DFT results

When gaseous BHI2 (name: diiodoborane) is calculated with binary-encounter-Bethe (BEB) theory on Hartree-Fock orbitals with an ωB97M-V threshold (remark: not checked against measurements), the total electron-impact ionization cross section at 70 eV is 12.2 Å², the total electron-impact ionization cross section at 100 eV is 11.2 Å², the total electron-impact ionization cross section at 200 eV is 8.13 Å², the total electron-impact ionization cross section at 500 eV is 4.46 Å² and the total electron-impact ionization cross section at 1000 eV is 2.63 Å².
When diffusion of interstitial Cu in quartz (silicon(IV) oxide) in P3221, trigonal (path: the lowest for long-range travel along one line, charge +1) is calculated with HSE06 (remark: not a true saddle in this method; not checked against measurements), the lowest principal value of the saddle's elastic dipole less the ground state's orientation average (positive if it expands the crystal) is -1.4 eV, the middle principal value of the saddle's elastic dipole less the ground state's orientation average (positive if it expands the crystal) is 0.1 eV and the highest principal value of the saddle's elastic dipole less the ground state's orientation average (positive if it expands the crystal) is 1.7 eV.
We ran harmonic transition-state theory on r²SCAN+rVV10//rev-vdW-DF2 on the decomposition of chemisorbed or physisorbed CH3NH to surface-bound CH3N and H on Ni/Si-terminated NiSi(111) (remark: the same calculation in rev-vdW-DF2 missed its lab check on barriers) and found that its log10 of the forward rate constant in s⁻¹ (200 °C) is 5.1, its log10 of the forward rate constant in s⁻¹ (300 °C) is 6.3, its log10 of the forward rate constant in s⁻¹ (400 °C) is 7.1 and its log10 of the backward rate constant in s⁻¹ (300 °C, per site at unit coverages) is 3.2.
When an O atom (bonded to 4 In; 3.04 Å from the defect) at an O vacancy (charge 0; the missing O was bonded to 3 In and 1 Zn; nearest metals Zn at 1.6 Å, In at 1.9 Å, In at 2.5 Å, In at 2.9 Å and In at 3.1 Å) in amorphous phase of In-Ga-Zn-O with 3:1:2 cation stoichiometry is calculated with r2SCAN (remark: not checked against measurements; a learned potential made the glass; it may ionize in a larger cell; with the core hole its sign may differ), the initial-state O 1s binding-energy shift (relative to its element's mean in the defect-free film) is -0.27 eV and the initial-state O 1s binding-energy shift (relative to the same atom without the defect) is 0.11 eV.
We ran CCSD(T)//ωB97X-D3(BJ) on the ionizing collision of an electron with a free SiHClBr molecule producing SiHBr + Cl⁺ + 2e (remark: not checked against measurements) and found that its thermochemical threshold energy at 0 K is 16.16 eV.
When an O–P defect pair (O_i–P_Si) in 4H-carborundum in P63mc, hexagonal (4H polytype, charge +1, C1 symmetry, local vibrational mode: the 2nd highest of 3 found about its light atoms, mostly of atoms other than the defect's O and P, in a phonon gap) is calculated with r2SCAN (remark: the defect has a further local mode, which wasn't calculated), the share of the mode's kinetic energy (on a C 1.82 Å from the defect's P) is 0.37, the share of the mode's kinetic energy (on a C 1.81 Å from the defect's P) is 0.21, the share of the mode's kinetic energy (on a C 1.79 Å from the defect's P) is 0.17 and the share of the mode's kinetic energy (on a C 1.40 Å from the defect's O) is 0.02.
When a free-standing HfO2 slab (parent phase: tetragonal P42/nmc, orientation: (100), cation layers: 8) (Miller indices refer to a 3.6 × 3.6 × 5.2 Å cell, 1×2 supercell, clean surfaces) is calculated with r²SCAN on r²SCAN+rVV10 geometries (remark: not checked against measurements; it may have no barrier to the lower form; only metastable), the surface energy (mean of both faces) is 1.66 J/m², the energy relative to the bulk monoclinic (P21/c) phase is 622.2 meV per cation and the magnitude of the difference between its faces' vacuum levels is 0.47 eV.
We ran HSE06 on the oxygen monovacancy in the near-interface region of nitrogen-incorporated SiO2 on the 4H-SiC polar faces (nitrided SiO2/4H-SiC(0001) interface 1 (Si face), 0.9 Å into the a-SiO2, site coordinated by 2 Si) (remark: one site in one model; a metastable level; this method missed its lab check; includes rebonding) and found that its vertical level above valence band of 4H-SiC (charge +1 to 0) is 1.35 eV, its relaxation energy after the vertical transition (charge +1 to 0) is 1.31 eV and its mass-weighted displacement ΔQ between the charge states (+1/0) is 2.7 amu^½ Å.